1. wurtzite AlN (space group P63mc), Fe on Al's site, charge +1, spin 2, about C3v symmetry, nucleus: N with 1 Fe at 1.89 Å and 3 Al at 1.95 Å, 1.89 Å from the atom with the most spin: DD-PBE0 on HSE06 geometries isotropic hyperfine parameter A_iso of ¹⁴N 0.35 MHz, dipolar hyperfine coupling T of ¹⁴N (A∥ = A_iso + 2T) -3.63 MHz, e²Qq/h (¹⁴N) 4.04 MHz, Voronoi spin population of the atom -0.179 electrons